{"formula": "NiO", "sg": "I4/mmm", "case": "under +2.4% of biaxial strain in the (001) plane", "xc": "DFT-PBE", "remark": "not the ground state; doubtful", "density of states within about 0.4 eV of the Fermi level [states/eV per atom]": 0.586}
{"formula": "pyrite-type PdSe2", "case": "Cl replacing Se, doped with 12.5% chlorine", "xc": "DFT (LDA)", "density of states within about 0.4 eV of the Fermi level [states/eV per atom]": 0.554}
{"formula": "trigonal titanium niobium aluminum carbide TiNbAlC", "sg": "P-3m1", "case": "neutral vacancy on the Al sublattice, 32 atoms per supercell", "xc": "DFT-r2SCAN", "density of states within about 0.4 eV of the Fermi level [states/eV per atom]": 0.425}
{"formula": "ZrTiCoSi2", "sg": "I-4m2", "xc": "DFT-r2SCAN", "density of states within about 0.4 eV of the Fermi level [states/eV per atom]": 0.590, "spin polarisation near the Fermi level [%]": 36.91, "largest spin moment on one atom [μB]": 1.191}
{"formula": "YCI", "case": "Te replacing I in a sheet, site fraction 1/8", "xc": "revPBE", "density of states within about 0.4 eV of the Fermi level [states/eV per atom]": 0.260}
{"formula": "MgScAg2", "sg": "P4/mmm", "xc": "revTPSS", "remark": "doubtful: the average over energy may be far from the value at the Fermi level itself, and can even change the other way", "density of states within about 0.4 eV of the Fermi level [states/eV per atom]": 0.749}
{"formula": "orthorhombic Ga2Sb2SeSTe4", "sg": "Imm2", "xc": "DFT-PBEsol", "density of states within about 0.4 eV of the Fermi level [states/eV per atom]": 0.372}
{"formula": "In4GaSb5", "sg": "R3m", "xc": "DFT-PBE", "remark": "doubtful", "density of states within about 0.4 eV of the Fermi level [states/eV per atom]": 0.036}